Computed values

formula & symmetry & case & theory & remark & result \\
\hline
HfV$_{3}$Ga$_{2}$C$_{2}$ & P3m1, No. 156 & - & PET-OMat-S (machine-learned potential) & without LO-TO splitting & highest phonon wavenumber at q = 0 (without LO–TO splitting) 653 cm^-1 \\
HfZrS$_{2}$Se$_{2}$ & Cm, No. 8 & +2% uniaxial strain along [010] & rev-vdW-DF2 & - & calculated electronic band gap 0.51 eV \\
epsilon-Ti2N & P42/mnm & +0.75% uniaxial strain along [110] & HSE06 & - & near-Fermi-level density of states (DOS, window half-width ≈ 0.2 eV) 0.350 states/eV per atom; strain energy 0.822 meV per atom; axial stress under uniaxial loading (tensile positive) 2.896 GPa \\
Fr2SbIBr4 & I4mm & - & HSE06 & - & θ$_{D}$ from elastic constants 87.94 K \\
Ti$_{3}$In$_{2}$ & R$\bar{3}$m, No. 166 & - & PBEsol & - & bulk modulus 109 GPa \\
CaAgSeCl & R$\bar{3}$m, No. 166 & +3% biaxial strain in the (0001) plane & optB88-vdW & - & calculated minimum vertical band gap 1.716 eV \\
K$_{3}$TeH & Pm$\bar{3}$m, No. 221 & - & PET-OMat-S+D3(BJ) (machine-learned potential) & - & volume 29.2 Å³ per atom \\
SrCaPd2Zn & Imm2 & - & LDA & doubtful: it includes the strain energy of another functional's geometry & formation energy per atom -0.62 eV per atom \\
K2TeBr4I2 & C2/m & - & r²SCAN & - & ε$_{s}$ 8.4 \\
PbSn$_{2}$ZnSeS$_{3}$ & Cm, No. 8 & - & r²SCAN & - & conduction-band effective mass 0.30 m0 \\
Ca$_{2}$NiAuN & P4/mmm, No. 123 & - & HSE06 & without LO-TO splitting & highest phonon wavenumber at q = 0 (without LO–TO splitting) 655 cm^-1 \\
CaSrSTe & R3m & - & WC & - & calculated electronic band gap 1.46 eV \\
Ga3AlNAs3 & Pm & - & PBEsol & without LO-TO splitting & highest phonon wavenumber at q = 0 (without LO–TO splitting) 510 cm^-1 \\
Y2SeS & R3m & - & GAM & - & near-Fermi-level density of states (DOS, window half-width ≈ 0.2 eV) 0.136 states/eV per atom \\
Sc6Ga2O & Fm-3m & on the lattice of Sc6Al2O & TM & - & near-Fermi-level density of states (DOS, window half-width ≈ 0.2 eV) 1.063 states/eV per atom \\
PtPdSe$_{4}$ & P2$_{1}$/c, No. 14 & - & revPBE0 & - & calculated electronic band gap 1.73 eV \\